DFT results

1. CoRu7 (Pmmm), +1.6% biaxial strain in the (001) plane: SevenNet-l3i5 (machine-learned potential) E_strained − E_unstrained 9.496 meV/atom, mean in-plane stress (negative in compression) 6.931 GPa
2. HfZr3O8 (Pmm2), -3% biaxial strain in the (001) plane, other dimensions held: MACE-MPA-0+D3(BJ) (machine-learned potential) E_strained − E_unstrained 39.78 meV/atom, mean in-plane stress (negative in compression) -19.91 GPa
3. ordered Sn0.25Si0.25Ge0.5 (P3m1), -0.8% biaxial strain in the (0001) plane: GGA-PBE E_strained − E_unstrained 1.460 meV/atom, mean in-plane stress (negative in compression) -1.087 GPa
4. CdPbSSe (R3m), -1% biaxial strain in the (10-10) plane: rev-vdW-DF2 E_strained − E_unstrained 1.416 meV/atom, mean in-plane stress (negative in compression) -0.895 GPa
5. As4Ba3Cd2 (C2/m), +0.5% biaxial strain in the (100) plane: GGA-PBE E_strained − E_unstrained 0.354 meV/atom, mean in-plane stress (negative in compression) 0.409 GPa
6. Ge2HfSi2Ti (F222), -3% uniaxial strain along [100], other dimensions held: PET-OMat-S (machine-learned potential) E_strained − E_unstrained 12.26 meV/atom, uniaxial stress (tension positive) -8.482 GPa
7. Ge3Si11 (Imm2), +1.5% uniaxial strain along [100]: SevenNet-0 (machine-learned potential) E_strained − E_unstrained 1.593 meV/atom, uniaxial stress (tension positive) 1.618 GPa
8. phi-AgIn2 (I4/mcm), +3.6% biaxial strain in the (100) plane, other dimensions held: GGA-PBEsol (remark: doubtful) E_strained − E_unstrained 21.96 meV/atom
9. ordered Mo0.25W0.75S2 (Imm2), -3% biaxial strain in the (010) plane, other dimensions held: GFN1-xTB (tight binding) E_strained − E_unstrained 23.50 meV/atom, mean in-plane stress (negative in compression) -7.788 GPa
10. strontium aluminum tantalate (P4/mmm), -0.5% uniaxial strain along [100]: PET-MAD-S 1.6 (machine-learned potential) E_strained − E_unstrained 0.305 meV/atom, uniaxial stress (tension positive) -1.628 GPa
11. α-lithium aluminate (R-3m), +1% biaxial strain in the (0001) plane: GGA-PBE E_strained − E_unstrained 2.146 meV/atom, mean in-plane stress (negative in compression) 4.558 GPa
12. AlGaIn4S3Se3 (Cm), -1% biaxial strain in the (001) plane: SevenNet-l3i5+D3(BJ) (machine-learned potential) (remark: doubtful: it relaxed to a cell whose proportions differ from the given one's by over 8%) E_strained − E_unstrained 1.150 meV/atom, mean in-plane stress (negative in compression) -0.813 GPa
13. nevskite (bismuth monoselenide) (P-3m1), +1.6% biaxial strain in the (0001) plane, other dimensions held: PBE+D3(BJ) E_strained − E_unstrained 4.577 meV/atom, mean in-plane stress (negative in compression) 1.668 GPa
14. Al8Cu3Ru (C222), +2% biaxial strain in the (010) plane: LDA (remark: doubtful) E_strained − E_unstrained 5.332 meV/atom
15. Ba2BiO6Sc (P4/mmm), +4.5% biaxial strain in the (001) plane, other dimensions held: GGA-PBEsol E_strained − E_unstrained 51.85 meV/atom, mean in-plane stress (negative in compression) 11.15 GPa
16. Cd2Mg5O7 (C2/m), -3% biaxial strain in the (001) plane, other dimensions held: GGA-PBEsol (remark: doubtful) E_strained − E_unstrained 23.35 meV/atom
17. CaO6SrTi2 (Cmmm), -2% biaxial strain in the (001) plane: SevenNet-l3i5 (machine-learned potential) E_strained − E_unstrained 8.638 meV/atom, mean in-plane stress (negative in compression) -5.761 GPa
18. Cu10HfSr (P6/mmm), +0.75% biaxial strain in the (10-10) plane: SevenNet-l3i5 (machine-learned potential) E_strained − E_unstrained 0.813 meV/atom, mean in-plane stress (negative in compression) 1.141 GPa
19. silver ferrite (R-3m), +1.5% uniaxial strain along [1-100]: PET-OMat-S (machine-learned potential) E_strained − E_unstrained 1.843 meV/atom, uniaxial stress (tension positive) 3.379 GPa
20. ordered In0.5Al1.5O3 (Cm), +0.5% biaxial strain in the (001) plane: SevenNet-0 (machine-learned potential) E_strained − E_unstrained 0.503 meV/atom, mean in-plane stress (negative in compression) 1.479 GPa
21. AlBSb2 (R3m), +0.5% biaxial strain in the (0001) plane: r²SCAN E_strained − E_unstrained 0.547 meV/atom, mean in-plane stress (negative in compression) 0.718 GPa
22. SiGe (P3m1), +3.6% biaxial strain in the (0001) plane, other dimensions held: PET-OMAD-S (machine-learned potential) E_strained − E_unstrained 30.04 meV/atom, mean in-plane stress (negative in compression) 5.831 GPa
23. ordered Si1.5Ge1.5N4 (R3), +1.5% uniaxial strain along [0001]: PBE+D3(BJ) E_strained − E_unstrained 2.885 meV/atom, uniaxial stress (tension positive) 5.838 GPa
24. wurtzite ZnSe (P63mc), +1% biaxial strain in the (0001) plane: Stillinger-Weber (force field) E_strained − E_unstrained 1.574 meV/atom, mean in-plane stress (negative in compression) 1.132 GPa